Task: estimate the r2SCAN result for Si substituting for Sc at the coincidence interface of Al3Sc(111) with O-terminated α-quartz SiO2(0001) (substituting on the most compressed Sc site, one solute atom per 0.87 nm², matched at 3:4 surface cells, rotated by 30°, SiO2 strained by 1.7% and 1.7%) (remark: not checked against measurements; an idealized interface, with no sites tried inside the SiO2; the partner has distorted; a lower structure may exist; the solute relaxes over 1 Å off that site).
Answer: segregation energy from substitutional solution in the Al₃Sc bulk (negative when the solute is bound) -2.01 eV

Task: estimate the PW6B95-D3(BJ)//ωB97X-D3(BJ) result for the gas-phase silylation ScCp2Cl + SiH4 → Sc(SiH3)Cp2 + HCl (remark: not checked against measurements).
Answer: molar reaction enthalpy ΔrH at T = 298 K 196.0 kJ/mol

Task: estimate the optB88-vdW//r2SCAN+rVV10 result for the reaction N-H* + MoOF4 → N-MoOF3* + HF on amorphous Si3N4 with 4.3 NH2 and 4.3 NH per nm² (1.16 nm² cell) (remark: not checked against measurements; its edge-sharing tetrahedra may be unusually reactive; one patch of a glass that a learned potential made; the slab has a lower form).
Answer: ΔE, separated reactants → adsorbed products -1.00 eV, net reaction energy with reactants and products at infinite separation -0.43 eV, energy of the separated products relative to the separated reactants, with surface annealing -0.59 eV and energy required to desorb the gaseous product 0.57 eV

Q: What does rev-vdW-DF2//PBE0-D3(BJ) give for the gas-phase reaction Mo((CH3)3CN)2(N(CH3)2)2 → MoH((CH3)3CN)2(N(CH3)2) + CH3NCH2 (remark: not checked against measurements)?
A: The enthalpy change for the reaction at 298 K is 148.0 kJ/mol.

Q: What does DD-RSH-CAM give for B_Y in cubic yttria (site 8a, first coordination shell 6 × O, average site–O distance 2.28 Å) (remark: this charge state isn't settled)?
A: The shortest B–O separation, defect charge 0 is 1.38 Å, the B off-site displacement, q = 0 is 1.27 Å, the shortest B–O separation, defect charge -1 is 1.36 Å, the B off-site displacement, q = -1 is 1.30 Å, the shortest B–O separation, defect charge -2 is 1.37 Å and the B off-site displacement, q = -2 is 1.25 Å.

Q: What does rev-vdW-DF2 give for ZnEt2 adsorbed on bare RuAl(110) (coverage 1.00 per nm², intact) (remark: at best metastable, as a reacted form is lower in r2SCAN+rVV10)?
A: The shortest Zn_ads–Ru_surf bond distance is 2.68 Å.

Q: What does HSE06 on r2SCAN+rVV10 geometries give for Mg and Ta co-doped wurtzite GaN (25% and 12.5% of cation sites, respectively) (unstressed, one Ga₃₀Mg₁₂Ta₆N₄₈ SQS, +P to −P along the lowest unconstrained path located, 48 f.u. switched)?
A: The calculated bandgap (at the transition state) is 2.88 eV.

Task: estimate the r2SCAN ΔSCF result for an O atom (of a hydroxyl; neighbours Zn at 1.96 Å (which has 4 O), In at 2.22 Å (5 O); H at 0.963 Å; 0.96 Å from the defect) at interstitial H (charge -1; as a hydroxyl; nearest metals Zn at 2.4 Å, In at 2.7 Å, Ga at 3.0 Å, Zn at 3.4 Å and Zn at 4.0 Å) in a-InGaZnO₄ (low density, 4.75 g/cc) (remark: a learned potential made the glass; metals trap two of the electrons, and in HSE06 such forms are almost never as stable as charge +1; includes a lasting rearrangement of the glass; without the cell's charged background, about 0.2 eV higher per unit of positive charge).
Answer: O 1s BE shift vs. mean O BE of the defect-free film 1.41 eV

Task: estimate the TASK on r2SCAN geometries result for As-site-doped InAs (F-43m) with 6.6×10²⁰ Ge atoms per cm³ (3.7% of that sublattice) (periodically repeated neutral impurity, at the pure host's r2SCAN+rVV10 lattice constants, SOC not included) (remark: not checked against measurements).
Answer: band velocity renormalization v/v_undoped at the Fermi surface (corrected for Brillouin-zone folding) 1, band-unfolding weight on the Fermi surface 83 %, Ge-derived fraction of the band at the Fermi level EF 11 % and band weight on replaced host atom (undoped, at FS) 2.8 %

Q: What does rev-vdW-DF2 give for an adsorbed layer of OH on Si-terminated C54-TiSi₂(111) (periodic surface cell of 1.36 square nanometres) (remark: not checked against measurements; the surface itself rearranges; may be far too high, as forms that rebuild the surface were set aside)?
A: The mean formation energy per adsorbate at 8.8 per nm², against H₂O(g) and H₂(g) is -1.13 eV, the mean formation energy per adsorbate at 11.0 per nm², against H₂O(g) and H₂(g) is -1.09 eV and the mean formation energy per adsorbate at 13.2 per nm², against H₂O(g) and H₂(g) is -1.07 eV.

Task: estimate the ωB97M-V//ωB97X-D3(BJ) result for the gas-phase ion-pair formation e⁻ + Ru(chd) → Ru⁻ + chd⁺ + e⁻ (chd: 1,3-cyclohexadiene) (remark: not checked against measurements; unsure, as CCSD(T) disagrees; an atom's spin-orbit lowering may be too small).
Answer: thermochemical onset at 0 K 9.24 eV

Task: estimate the r2SCAN result for S impurity at the Σ9 (221)[11̄0] symmetric tilt grain boundary in face-centered cubic Ir (solute concentration at the boundary of 1 atom/0.89 nm²) (remark: only its sign was checked against measurements).
Answer: effect of solute on work of separation, per solute atom, Rice-Wang (positive = cohesion-enhancing, negative = embrittling), without solute rearrangement to other surface sites -2.33 eV and areal change in separation energy caused by the solute, with no solute rearrangement to other sites on the fracture surface -0.42 J/m²